Within HSE, Ge vacancy in K2GeSe3 in P-1 (remark: further charges may be stable) is found to have an E(2+/0) - E_VBM of 0.70 eV, an E_CBM - E(2+/0) of 1.96 eV, an E(0/2−) - E_VBM of 2.24 eV and an E_CBM - E(0/2−) of 0.42 eV. Si migration by the interstitial mechanism in CrB-type YSi in Cmcm (path: the easiest that leads in all three directions) was studied in r²SCAN on a learned potential's paths, where its E_m (3D) equals 1.22 eV. tetragonal AgMg2GaS4(001) in I-42m, #121 (half a layer of Mg termination above 2 S) was studied in r²SCAN, where its calculated energy gap at the surface equals 2.02 eV. A substitutional La impurity at the Ca site in orthorhombic Ca2Ge (on the 4c site with fractional coordinates (0.02, 0.25, 0.18)) was studied in r²SCAN with HSE06 band edges, where its E(+/0) - E_VBM equals 0.73 eV and its E_CBM - E(+/0) equals 0.01 eV. orthorhombic Na2CdCl4(010) in Pbam, #55 (Cl termination above Na, from the bulk band edges) was studied in r²SCAN, where its electron affinity (EA) equals 2.7 eV. Within r²SCAN, orthorhombic Pb3O4(110) in Pbam, #55 (O termination above 2 Pb, from the bulk band edges) is found to have an electron affinity (EA) of 3.9 eV. H vacancy in KBH4 in P42/nmc was studied in r²SCAN with HSE06 band edges, where its 300 K emission peak width (FWHM) for capture of a CBM electron by the +1 charge state equals 0.63 eV. Interstitial Zn diffusion in ordered zinc-blende Si0.5Ge0.5 (net charge 0) was studied in RPA+ on r²SCAN's orbitals (remark: r2SCAN's gap at that k-point is only 0.21 eV in one structure, and the RPA is unsure at small gaps), where its activation energy for 3D migration equals 1.00 eV. The (001) surface of BaRuO4F in P-1 (ending in O over F, from the bulk band edges) was studied in r²SCAN, where its electron affinity (EA) equals 5.5 eV. Within r²SCAN+rVV10 with HSE06 band edges, interstitial H in Cd2SeS in P-4m2 (in the growth that favours it most) (remark: further charges may be stable) is found to have a charge-state +1 formation energy (E_F at the VB maximum) of 0.30 eV and a charge-state -1 formation energy (E_F at the VB maximum) of 3.64 eV. Within r²SCAN+rVV10, monoclinic MnSb2Te4(010) in C2/m, #12 (MnSb2Te4 termination above MnSb2Te4) is found to have an outward shift δz of outer Mn atoms with respect to mid-slab of -0.35 angstrom. A substitutional N impurity at the Se site in wurtzite ZnSe (in the growth environment that most promotes this defect) was studied in r²SCAN with HSE06 band edges, where its charge-state +1 formation energy (E_F at the VB maximum) equals 3.26 eV, its charge-state 0 formation energy (E_F at the VB maximum) equals 2.79 eV and its charge-state -1 formation energy (E_F at the VB maximum) equals 2.90 eV.